Compound, Symmetry, Theory, Result
Ti2Ag3, P4/nmm, DFT (r2SCAN), elastic tensor component C11 147 GPa; elastic tensor component C12 126 GPa; elastic tensor component C13 101 GPa; elastic tensor component C33 165 GPa; elastic tensor component C44 74.3 GPa; elastic tensor component C66 104 GPa
Sr3BO3P, P6_3/mmc, DFT (r2SCAN), elastic tensor component C11 146 GPa; elastic tensor component C12 38.4 GPa; elastic tensor component C13 29.9 GPa; elastic tensor component C33 82.1 GPa; elastic tensor component C44 33.8 GPa